Calculated properties

[vdW-DF2] N1 P4 Sc4 Ta1 in Immm: atomic volume = 17.7 Å^3/atom
[AM05] C16 Al₂Cu, neutral Cu vacancy defect, simulation box of 24 atoms: DOS within ~0.4 eV of E_F = 0.361 states/eV per atom